DFT results

| compound | case | theory | remark | smallest lattice constant [Å] | median cell edge length [Å] | length of the longest cell axis [Å] | V/Z [Å^3] | maximum displacement d_max from ideal sites [Å] |
|---|---|---|---|---|---|---|---|---|
| SrHfO₃ defect pyrochlore | stress-free, space group Fd-3m | r2SCAN+rVV10 | not checked against measurements; the defect-pyrochlore cell's phonons weren't tested | 10.638 | 10.638 | 10.638 | 75.25 | 0.21 |
| α-PbO₂-phase TiO₂ with 1 V on the Ti sublattice and 1 N on the O sublattice per 8-f.u. supercell | lowest arrangement found, stress-free, space group P1 | r2SCAN+rVV10 | not checked against measurements; the α-PbO2-type cell's phonons weren't tested | 4.523 | 4.871 | 5.511 | 30.35 | 0.14 |
| anatase TiO₂ with 4 Ti replaced by Ge in a supercell of 8 formula units | one quasi-random cell, stress-free, space group P2221 | r2SCAN+rVV10 | not checked against measurements | 3.724 | 3.724 | 9.403 | 32.61 | 0.11 |
| Sn-substituted brookite TiO₂ (5 Sn replacing Ti per 8 formula units) | one quasi-random cell, stress-free, space group P1 | r2SCAN+rVV10 | not checked against measurements; the brookite cell's phonons weren't tested | 5.354 | 5.612 | 9.462 | 35.54 | 0.17 |
| α-PbO₂-type TiO₂ with 2 In substituted for Ti and 1 O vacancy per 8 formula units | lowest arrangement found, stress-free, space group P1 | r2SCAN+rVV10 | not checked against measurements; the α-PbO2-type cell is partly reconstructed; the α-PbO2-type cell's phonons weren't tested | 4.700 | 5.026 | 5.391 | 31.68 | 0.85 |
| α-PbO2-type TiO2 with 1 Pb for Ti and 2 Ta for Ti in 8 formula units | lowest arrangement found, stress-free, space group P1 | r2SCAN+rVV10 | not checked against measurements; the α-PbO2-type cell is partly reconstructed; the α-PbO2-type cell's phonons weren't tested | 4.690 | 5.037 | 5.629 | 33.20 | 0.93 |
| 4H hexagonal BaZrO3 | stress-free, space group P31c | r2SCAN+rVV10 | not checked against measurements; the 4H hexagonal cell's phonons weren't tested | 6.027 | 6.027 | 10.131 | 79.67 | 0.55 |
| anatase TiO₂ supercell of 8 formula units with 1 O replaced by N and 1 H added interstitially | lowest arrangement found, stress-free, space group Cm | r2SCAN+rVV10 | not checked against measurements | 3.767 | 3.794 | 9.552 | 34.13 | 0.46 |
| CdZrO₃ with the ilmenite structure | stress-free, space group R-3 | r2SCAN+rVV10 | not checked against measurements; the ilmenite-type cell's phonons weren't tested | 5.547 | 5.547 | 14.815 | 65.78 | 0.09 |
| anatase TiO2 with 1 Al for Ti and 1 V for Ti in 8 formula units | lowest arrangement found, stress-free, space group P2 | r2SCAN+rVV10 | not checked against measurements | 3.742 | 3.742 | 9.456 | 33.09 | 0.11 |
| anatase TiO₂ co-doped with 2 In and 1 Mo on Ti sites per 8 formula units | lowest arrangement found, stress-free, space group P1 | r2SCAN+rVV10 | not checked against measurements | 3.778 | 3.806 | 10.212 | 36.66 | 0.70 |
| α-PbO₂-type polymorph of TiO₂ with 1 P-for-Ti and 1 N-for-O substitutions in 8 f.u. | lowest arrangement found, stress-free, space group P1 | r2SCAN+rVV10 | not checked against measurements; the α-PbO2-type cell's phonons weren't tested | 4.520 | 4.783 | 5.589 | 30.21 | 0.45 |
| anatase-type TiO₂ containing 1 oxygen vacancy and 2 Ti-site Bi for every 16 formula units | lowest arrangement found, stress-free, space group P-1 | r2SCAN+rVV10 | not checked against measurements; the anatase cell is partly reconstructed | 3.747 | 3.833 | 9.975 | 35.79 | 1.24 |
| anatase TiO₂ supercell of 16 formula units with 1 Ti replaced by Sc and 1 H added interstitially | lowest arrangement found, stress-free, space group Pm | r2SCAN+rVV10 | not checked against measurements | 3.785 | 3.794 | 9.590 | 34.43 | 0.47 |
| α-PbO2-type TiO2 with 1 Nd for Ti and 1 F for O in 8 formula units | lowest arrangement found, stress-free, space group P1 | r2SCAN+rVV10 | not checked against measurements; the α-PbO2-type cell is partly reconstructed; the α-PbO2-type cell's phonons weren't tested | 4.691 | 4.973 | 5.491 | 31.94 | 0.96 |
| Sc-doped brookite TiO₂ (2 Sc on Ti sites and 1 oxygen vacancy per 8 f.u.) | lowest arrangement found, stress-free, space group P-1 | r2SCAN+rVV10 | not checked against measurements; the brookite cell's phonons weren't tested | 5.377 | 5.662 | 9.541 | 36.13 | 1.21 |